According to PBE0-D3(BJ), the gas-phase reaction GeF4(NH3) → GeF4 + NH3 has an interatomic distance from germanium to the nitrogen atom of the leaving ligand in the reactant of 2.115 Å, a cumulative Wiberg-Mayer bond order of the leaving ligand to the remaining fragment of 0.40, a relaxed force constant (1/compliance constant) of the scissile bond of 88 N/m, an atoms-in-molecules (AIM) charge on the leaving ligand in the reactant of 0.17 e and a vertical bond dissociation energy, electronic energy only of 148 kJ/mol. At the PBE0-D3(BJ) level, the gas-phase reaction Ge(NH2)4 → Ge(NH2)3 + NH2 shows an interatomic distance from germanium to the nitrogen atom of the leaving ligand in the reactant of 1.826 Å, a cumulative Wiberg-Mayer bond order of the leaving ligand to the remaining fragment of 0.86, a relaxed force constant (1/compliance constant) of the scissile bond of 328 N/m, an atoms-in-molecules (AIM) charge on the leaving ligand in the reactant of -0.55 e and a vertical bond dissociation energy, electronic energy only of 390 kJ/mol. At the PBE0-D3(BJ) level, the gas-phase reaction GeCl2(NHMe2) → GeCl2 + HNMe2 shows an interatomic distance from germanium to the nitrogen atom of the leaving ligand in the reactant of 2.164 Å, a cumulative Wiberg-Mayer bond order of the leaving ligand to the remaining fragment of 0.51, a relaxed force constant (1/compliance constant) of the scissile bond of 90 N/m, an atoms-in-molecules (AIM) charge on the leaving ligand in the reactant of 0.15 e and a vertical bond dissociation energy, electronic energy only of 132 kJ/mol. According to PBE0-D3(BJ), the gas-phase reaction GeCl2(NCMe) → GeCl2 + MeCN (NCMe: acetonitrile) has an interatomic distance from germanium to the nitrogen atom of the leaving ligand in the reactant of 2.286 Å, a cumulative Wiberg-Mayer bond order of the leaving ligand to the remaining fragment of 0.36, a relaxed force constant (1/compliance constant) of the scissile bond of 26 N/m, an atoms-in-molecules (AIM) charge on the leaving ligand in the reactant of 0.07 e and a vertical bond dissociation energy, electronic energy only of 54 kJ/mol. At the PBE0-D3(BJ) level, the gas-phase reaction GeMe3(NC4H8) → GeMe3 + NC4H8 (NC4H8: pyrrolidino) shows an interatomic distance from germanium to the nitrogen atom of the leaving ligand in the reactant of 1.848 Å, a cumulative Wiberg-Mayer bond order of the leaving ligand to the remaining fragment of 0.83, a relaxed force constant (1/compliance constant) of the scissile bond of 309 N/m, an atoms-in-molecules (AIM) charge on the leaving ligand in the reactant of -0.56 e and a vertical bond dissociation energy, electronic energy only of 327 kJ/mol. At the PBE0-D3(BJ) level, the gas-phase reaction GeMe(NH2)3 → GeMe(NH2)2 + NH2 shows an interatomic distance from germanium to the nitrogen atom of the leaving ligand in the reactant of 1.836 Å, a cumulative Wiberg-Mayer bond order of the leaving ligand to the remaining fragment of 0.86, a relaxed force constant (1/compliance constant) of the scissile bond of 312 N/m, an atoms-in-molecules (AIM) charge on the leaving ligand in the reactant of -0.56 e and a vertical bond dissociation energy, electronic energy only of 381 kJ/mol.